Simulation summary

1. InPd₂SbBi [C2/m]: r2SCAN density of electronic states g(E) within roughly 0.4 eV on either side of the Fermi level 0.341 states/eV per atom, GH 26.73 GPa, modulus of elasticity (Hill average) 72.95 GPa, Hill-averaged Poisson ratio 0.365, longitudinal sound speed in the polycrystalline material 3.612 km s⁻¹, aggregate shear-wave velocity VS 1.667 km s⁻¹